MgO, substitutional Ge on the Mg site (Ge_Mg), charge +1, spin 1/2, about Oh symmetry, nucleus: Mg with 6 O at 2.07 to 2.15 Å, 4.24 Å from the atom with the most spin, mean of 6 alike / DD-PBE0 on HSE06 geometries (remark: this charge is never the stable one) / ²⁵Mg quadrupolar coupling constant C_Q 1.92 MHz / spin density integrated over the atom's Voronoi cell 0.008 electrons